Crystal	Space group	System	Method	Remark	Result
CaMnCr4Se8	F-43m	+0.5% uniaxial strain along [111]	DFT (PBEsol)	-	minimum optical phonon frequency ω_min at the Γ point (imaginary modes negative) 73.25 cm^-1
Cu2Co	P-3m1	-	hybrid DFT (HSE06)	doubtful	minimum optical phonon frequency ω_min at the Γ point (imaginary modes negative) 63.92 cm^-1
SnTe	R-3m	-	r2SCAN+rVV10	-	minimum optical phonon frequency ω_min at the Γ point (imaginary modes negative) 51.83 cm^-1
hexagonal close-packed Al	-	+2.4% shear strain between [1-100] and [0001]	hybrid DFT (HSE06)	-	minimum optical phonon frequency ω_min at the Γ point (imaginary modes negative) 140.2 cm^-1
In3Ga2N4As	R3m	+2.25% uniaxial strain along [0001]	PET-OMAD-S (machine-learned potential)	-	minimum optical phonon frequency ω_min at the Γ point (imaginary modes negative) 43.84 cm^-1
Ga3B2As4Sb	Cm	-	DFT (PBEsol)	-	minimum optical phonon frequency ω_min at the Γ point (imaginary modes negative) 38.25 cm^-1
zincblende GaAs	F-43m	+2.4% uniaxial strain along [111]	SG4	-	minimum optical phonon frequency ω_min at the Γ point (imaginary modes negative) 254.2 cm^-1
KAuH2	Immm	-	DFT (PBEsol)	-	minimum optical phonon frequency ω_min at the Γ point (imaginary modes negative) -46.63 cm^-1
PbGe5	P6_3mc	-	DFT (PBEsol)	-	minimum optical phonon frequency ω_min at the Γ point (imaginary modes negative) 21.33 cm^-1
GaAl2NP2	Imm2	at 3 GPa	DFT (PBEsol)	-	minimum optical phonon frequency ω_min at the Γ point (imaginary modes negative) 125.7 cm^-1; orientation-averaged phonon thermal conductivity at 300 K 28.53 W m⁻¹ K⁻¹; average lattice thermal conductivity of the isotopically pure crystal at 300 K 29.08 W m⁻¹ K⁻¹
YGeBi	Cmcm	-	DFT (PBEsol)	-	minimum optical phonon frequency ω_min at the Γ point (imaginary modes negative) 57.47 cm^-1
Ti2In	Cmcm	-	HSEsol	-	minimum optical phonon frequency ω_min at the Γ point (imaginary modes negative) 28.68 cm^-1